formula & case & method & remark & reaction energy for the conversion step [eV] \\
\hline
bare monoclinic ZrO2(-111) & reaction Zr* + 2 B(CH3)3(g) → [2 B in Zr's place, with 2 CH3 adsorbed]* + Zr(CH3)4(g) at a top Zr atom (originally bonded to 6 O), 1.33 nm² cell & rev-vdW-DF2//r2SCAN+rVV10 & not checked against measurements & 3.78 \\